## rhombohedral ordered ZnTe₀.₂₅Se₀.₇₅ in R3m, rhombohedral
r²SCAN+rVV10 results
density: 5.46 g/cc
decomposition energy ΔEd (compound minus competing phases): 23 meV per atom
cohesive energy per atom: 2.90 eV atom⁻¹

## rhombohedral Ti₂CN in R3̄m, rhombohedral
r²SCAN+rVV10 results
density: 5.19 g/cc
decomposition energy ΔEd (compound minus competing phases): 8 meV per atom
cohesive energy per atom: 7.14 eV atom⁻¹
electronic density of states at the Fermi level N(EF): 0.33 per eV per atom

## tetragonal CuCd₂InS₄ in I4̄, tetragonal
r²SCAN+rVV10 results
density: 4.82 g/cc
decomposition energy ΔEd (compound minus competing phases): 6 meV per atom
cohesive energy per atom: 3.41 eV atom⁻¹

## orthorhombic Hf₃PdN in Cmcm, orthorhombic
r2SCAN results
density: 13.31 g/cc
decomposition energy ΔEd (compound minus competing phases): -18 meV per atom
cohesive energy per atom: 6.80 eV atom⁻¹
electronic density of states at the Fermi level N(EF): 0.43 per eV per atom

## Ti3GaN in Pm-3m
r2SCAN results
density: 5.51 g/cc
decomposition energy ΔEd (compound minus competing phases): 111 meV per atom
cohesive energy per atom: 5.40 eV atom⁻¹
electronic density of states at the Fermi level N(EF): 0.82 per eV per atom

## tetragonal HoOsGeH in P4/nmm, tetragonal
HSE06 results
density: 11.95 g/cc
decomposition energy ΔEd (compound minus competing phases): 32 meV per atom

## C4P2F12 in P-1
r²SCAN+rVV10 results
density: 2.42 g/cc
decomposition energy ΔEd (compound minus competing phases): 632 meV per atom
cohesive energy per atom: 4.23 eV atom⁻¹

## Ra2SrOsO6 in Fm-3m
r2SCAN results
density: 8.48 g/cc
decomposition energy ΔEd (compound minus competing phases): -68 meV per atom
cohesive energy per atom: 5.39 eV atom⁻¹
electronic density of states at the Fermi level N(EF): 0.55 per eV per atom

## tetragonal VNi₆Al in P4/mmm, tetragonal
r²SCAN+rVV10 results
density: 8.30 g/cc
decomposition energy ΔEd (compound minus competing phases): -10 meV per atom
cohesive energy per atom: 5.10 eV atom⁻¹
electronic density of states at the Fermi level N(EF): 0.15 per eV per atom

## Lu5Pd2Bi in I4/mcm
r²SCAN+rVV10 results
density: 11.26 g/cc
decomposition energy ΔEd (compound minus competing phases): -7 meV per atom
cohesive energy per atom: 5.03 eV atom⁻¹
electronic density of states at the Fermi level N(EF): 0.49 per eV per atom

## orthorhombic Sr₃Pt₂Zn in Pnma, orthorhombic
PBEsol results
density: 7.41 g/cc
decomposition energy ΔEd (compound minus competing phases): 15 meV per atom
electronic density of states at the Fermi level N(EF): 0.43 per eV per atom

## tetragonal Ag₂₃Cu(PO₄)₈ in I4̄, tetragonal
r²SCANh results
density: 6.37 g/cc
decomposition energy ΔEd (compound minus competing phases): 20 meV per atom

## orthorhombic ScReSi in Pnma, orthorhombic
r2SCAN results
density: 9.00 g/cc
decomposition energy ΔEd (compound minus competing phases): -35 meV per atom
cohesive energy per atom: 6.11 eV atom⁻¹
electronic density of states at the Fermi level N(EF): 0.38 per eV per atom

## tetragonal LaCuGa₃ in I4mm, tetragonal
r2SCAN results
density: 7.18 g/cc
decomposition energy ΔEd (compound minus competing phases): -33 meV per atom
cohesive energy per atom: 3.88 eV atom⁻¹
electronic density of states at the Fermi level N(EF): 0.31 per eV per atom

## monoclinic Cs₂Bi₄Se₇ in P2₁/m, monoclinic
r²SCAN+rVV10 results
density: 6.39 g/cc
decomposition energy ΔEd (compound minus competing phases): -4 meV per atom
cohesive energy per atom: 3.12 eV atom⁻¹

## monoclinic Cu₂B₂Te₃Se in C2, monoclinic
r2SCAN results
density: 6.21 g/cc
decomposition energy ΔEd (compound minus competing phases): 172 meV per atom
cohesive energy per atom: 3.64 eV atom⁻¹

## orthorhombic Cu₅Ge₂ in Cmcm, orthorhombic
revTPSS results
density: 8.46 g/cc
electronic density of states at the Fermi level N(EF): 0.34 per eV per atom

## trigonal PbCd₂Cl₆ in P3̄1m, trigonal
r2SCAN results
density: 4.33 g/cc
decomposition energy ΔEd (compound minus competing phases): 14 meV per atom
cohesive energy per atom: 2.79 eV atom⁻¹

## cubic MoOsBe₄ in F4̄3m, cubic
r2SCAN results
density: 9.05 g/cc
decomposition energy ΔEd (compound minus competing phases): -10 meV per atom
cohesive energy per atom: 5.19 eV atom⁻¹
electronic density of states at the Fermi level N(EF): 0.34 per eV per atom

## orthorhombic PrNiGe in Pnma, orthorhombic
r2SCAN results
density: 7.77 g/cc
decomposition energy ΔEd (compound minus competing phases): 55 meV per atom
electronic density of states at the Fermi level N(EF): 0.90 per eV per atom

## hexagonal V₅CAs₃ in P6₃/mcm, hexagonal, no spin
r2SCAN results
density: 7.16 g/cc
cohesive energy per atom: 4.90 eV atom⁻¹
electronic density of states at the Fermi level N(EF): 0.817 per eV per atom

## rhombohedral Cd₃₂O₃₀(O₂)F in R3̄m, rhombohedral, no spin
r2SCAN results
density: 8.03 g/cc
cohesive energy per atom: 3.17 eV atom⁻¹
electronic density of states at the Fermi level N(EF): 0.023 per eV per atom

## tetragonal CuBe₂GaS₄ in I4̄, tetragonal
r2SCAN results
density: 3.55 g/cc
cohesive energy per atom: 4.22 eV atom⁻¹

## orthorhombic Ca₃MgTe₄ in Cmmm, orthorhombic
r2SCAN results
density: 4.39 g/cc
decomposition energy ΔEd (compound minus competing phases): 39 meV per atom
cohesive energy per atom: 3.80 eV atom⁻¹